Formula	Case	Functional	Remark	Result
amorphous InGaZnO_x (In/Ga/Zn molar ratio 1/4/1)	Ga atom (with a share of the trapped electrons; neighbours O at 1.91, 1.94, 2.10 and 2.25 Å; nearest metal Ga at 2.96 Å; 1.5 Å from the defect) at an O vacancy (charge 0; the missing O was bonded to 3 Ga; nearest metals Ga at 1.5 Å, Ga at 1.7 Å, Ga at 2.3 Å, Ga at 3.1 Å and Zn at 3.1 Å)	r2SCAN	not checked against measurements; a learned potential made the glass; with the core hole its sign may differ	initial-state Ga 1s core-level shift (CLS) from the mean Ga binding energy in the defect-free film 0.18 eV; initial-state Ga 1s core-level binding energy shift relative to the same atom in the defect-free structure -0.02 eV
ZrO2:Y (Pca2₁, 6.25% cation-site substitution, 1.56% of O sites vacant for charge balance)	(001) film at -2% biaxial strain, one quasi-random Zr30Y2O63 cell, single domain, axis 1 the long one and 3 along the polarization as counted from fluorite	r2SCAN	not checked against measurements	C44 83 GPa; C55 83 GPa; C66 124 GPa
HF-induced Si-Si cleavage of the SiGe model cluster SiH2(OH)-Si(SiH3)2GeH3 in water	3 further explicit waters, etchant at 1 mol/L, associative path	ωB97M-V/C-PCM//B3LYP-D4	this method missed its lab check	ΔG_RC relative to isolated reactants (T = 25 °C) 29.0 kJ mol⁻¹; free energy of TS1 with respect to the isolated reactants at 25 °C (Si–F formation with 2 H transfers) 66.1 kJ mol⁻¹; Gibbs free energy of the first intermediate (adduct) relative to the separated reactants at 25 °C 61.6 kJ mol⁻¹; free energy of the second transition state (Si–Si bond breaking) with respect to the isolated reactants at 25 °C 64.3 kJ mol⁻¹; ΔG(IM2) relative to isolated reactants (bond cleaved, new group on central atom, T = 25 °C) 52.0 kJ mol⁻¹; product-complex free energy at 25 °C, referenced to the free reactants -75.4 kJ mol⁻¹
decomposition of surface-bound CH2OH to HCHO* and H* on Ru/Si-terminated CsCl-type RuSi (110)	-	harmonic transition-state theory on rev-vdW-DF2	this method missed its lab check on barriers	log₁₀ of the forward rate constant k_f (s⁻¹) at 200 °C 7.5; log₁₀ of the forward rate constant k_f (s⁻¹) at 300 °C 8.4; log₁₀ of the forward rate constant k_f (s⁻¹) at 400 °C 9.0; lg(k_rev/s⁻¹) at 300 °C, site-normalised, unit coverages 5.7
MoOCl4 adsorbed on a bare TiSi2 (C54) (001) slab	coverage 0.64 per nm², reacted: split into MoCl2 (on Si and Ti), O (on Si and Ti) and 2 × Cl (on Ti), 1 Mo-O and 2 Mo-Cl bonds opened	rev-vdW-DF2	not checked against measurements; the thin slab distorts; the surface is metastable, as it has a lower form; other products may be lower	adsorption energy of the reacted state relative to the gas-phase molecule (negative if exothermic) -7.20 eV
pristine (0001) facet of Ru	ordered monolayer of the phosphonic acid C6H7O3P (R-PO(OH)2 → RPO3* + H2, R = phenyl)	optB88-vdW on rev-vdW-DF2 geometries	this kind of calculation missed its lab check	surface density that minimises the energy per adsorbed molecule (3.17, 3.97 and 4.54 compared) 3.97 molecules/nm²
the gas-phase dissociative electron attachment e⁻ + TeH(OMe) → TeH⁻ + OCH3	-	CCSD(T)//ωB97X-D3(BJ)	not checked against measurements	thermochemical threshold E_th(0 K) 0.07 eV
entrance-channel complex of the gas-phase GaF3 + SiH2Cl2 → GaClF2 + SiH2ClF exchange reaction	singlet	r2SCAN-D4//ωB97X-D3(BJ)	not checked against measurements	relative enthalpy at 298 K (vs. separated reactants) -59.5 kJ mol⁻¹
adsorbed SiH on the Si-terminated (112) surface of tetragonal MoSi2	1.24 nm² cell	r2SCAN+rVV10//rev-vdW-DF2	not checked against measurements; the surface itself rearranges; at best metastable in rev-vdW-DF2	average formation energy per adsorbate at a coverage of 12.1 nm⁻², relative to gas-phase SiH4 and H2 -0.11 eV; average formation energy per adsorbate at a coverage of 12.9 nm⁻², relative to gas-phase SiH4 and H2 -0.07 eV
the gas-phase reaction [PbH2]2 → 2 PbH2	-	a collision-limit estimate on PBE0-D3(BJ)	not checked against measurements	log10 of the upper limit to the high-pressure-limit rate constant (s⁻¹) at 200 °C 1.0; log10 of the upper limit to the high-pressure-limit rate constant (s⁻¹) at 300 °C 3.8; log10 of the upper limit to the high-pressure-limit rate constant (s⁻¹) at 400 °C 5.7
CH3C(CH2)NCCH2 adsorbed on Si-terminated NiSi2(111)	-	detailed balance with unit sticking on r2SCAN+rVV10//rev-vdW-DF2	the same calculation in rev-vdW-DF2 missed its lab check on binding energies	log10 k_des (s⁻¹) at 200 °C -9.0; log10 k_des (s⁻¹) at 300 °C -4.0; log10 k_des (s⁻¹) at 400 °C -0.5
loss of H⁻ from MoHF4 on gas-phase electron attachment to leave neutral MoF4	-	B2GP-PLYP-D3(BJ)//ωB97X-D3(BJ)	not checked against measurements	thermochemical threshold E_th(0 K) 1.19 eV